The reaction O-[C8H11O2Si]* + HfCp(NMe2)3 → O-Hf(C5H5)(NMe2)2* + [C8H11O2Si]NMe2 (HfCp(NMe2)3 = (cyclopentadienyl)tris(dimethylamido)hafnium) at a full inhibitor layer of trimethoxy(phenyl)silane (bound by SiPh(OMe)3 + H* → SiC8H11O2* + CH4O; 2.1 per nm²), less one molecule per cell, on a-SiO2 slab with 4.1 surface OH per nm² (1.45 nm² slab cell, gas phase at 10 Pa) was studied in transition-state theory on rev-vdW-DF2//r2SCAN+rVV10 (remark: not checked against measurements; an unconfirmed saddle; one patch of a glass that a learned potential made; the reference layer relaxed to a lower form; the slab has a lower form; with estimated vibrations), where its log10 of the net rate per site in s⁻¹, ignoring competing reactions (150 °C) equals -14.4, its log10 of the net rate per site in s⁻¹, ignoring competing reactions (250 °C) equals -12.3 and its log10 of the net rate per site in s⁻¹, ignoring competing reactions (350 °C) equals -10.8.
The reaction N-H* + MoCl5 → N-MoCl4* + HCl at a full inhibitor layer of 2,2,6,6-tetramethyl-3,5-heptanedione (enol) (bound by Hthd + NH2* → C11H19O2* + NH3; 1.7 per nm²), less one molecule per cell, on amorphous Si3N4 with surface densities of 4.3 NH2 and 4.3 NH per nm² (1.16 nm² slab cell, gas phase at 10 Pa) was studied in transition-state theory on rev-vdW-DF2//r2SCAN+rVV10 (remark: not checked against measurements; an unconfirmed saddle; its edge-sharing tetrahedra may be unusually reactive; one patch of a glass that a learned potential made; the adsorbed precursor is ionized, so this holds only at about one per cell; the reference layer relaxed to a lower form; the slab has a lower form; with estimated vibrations), where its log10 of the net rate per site in s⁻¹, ignoring competing reactions (250 °C) equals 3.8, its log10 of the net rate per site in s⁻¹, ignoring competing reactions (400 °C) equals 3.3 and its log10 of the net rate per site in s⁻¹, ignoring competing reactions (550 °C) equals 2.6.